{"compound": "a-HfO2 (6.7 OH/nm²)", "system": "tetrakis(ethylmethylamido)hafnium adsorbed on a full inhibitor layer of butylphosphonic acid (bound by BuPO3H2 + OH* → PC4H10O3* + H2O; 3.3 per nm²), less one molecule per cell,, cell footprint 1.19 nm², gas pressure set to 10 Pa", "method": "transition-state theory on HSE06-D3(BJ)//r2SCAN+rVV10", "remark": "not checked against measurements; one patch of a glass that a learned potential made; with estimated vibrations", "log10 of the equilibrium fractional coverage of the molecular (non-dissociated) precursor state at 250 °C, ignoring its reactions": -2.7}
{"compound": "anatase TiO2:Ga,Mo (2 Ga and 1 Mo at Ti sites, 8-formula-unit cell)", "system": "most stable configuration found, fully relaxed cell, Cm symmetry, parent anatase axes a ≤ b", "method": "DFT-PBEsol", "remark": "the same calculation in PBEsol on the r2SCAN+rVV10 structure missed its lab check", "optical dielectric constant ε_opt (E ∥ a)": 6.22, "clamped-ion permittivity along the b axis": 6.14, "clamped-ion dielectric constant in the c direction": 5.92}
{"compound": "a-Si3N4 with 4.3 NH2/nm² and 4.3 NH/nm²", "system": "reaction N-H* + MoO2Cl2 → N-MoO2Cl* + HCl at a full inhibitor layer of methanesulfonic acid (bound by MeSO3H + NH2* → CH3SO3* + NH3; 3.4 per nm²), cell footprint 1.16 nm², gas pressure set to 10 Pa", "method": "transition-state theory on r2SCAN+rVV10", "remark": "not checked against measurements; its edge-sharing tetrahedra may be unusually reactive; one patch of a glass that a learned potential made; the slab has a lower form; with estimated vibrations", "log10 of the net rate per site in s⁻¹ at 250 °C, ignoring competing reactions": -9.0, "log10 of the net rate per site in s⁻¹ at 400 °C, ignoring competing reactions": -7.2, "log10 of the net rate per site in s⁻¹ at 550 °C, ignoring competing reactions": -6.0}
{"compound": "the aqueous cleavage of the Si-O bond of Si(NH2)3-OSiH3 (a cluster model of silicon oxynitride) by H3PO4", "system": "3 further explicit waters, etchant at 1 mol/L, associative path", "method": "B3LYP-D4/C-PCM", "remark": "this method missed its lab check; probably overstates the barrier, as another protonated group would leave first", "free-energy increase ΔG at 25 °C between the two states identified by ωB97M-V as setting the barrier [kJ mol⁻¹]": 88.8}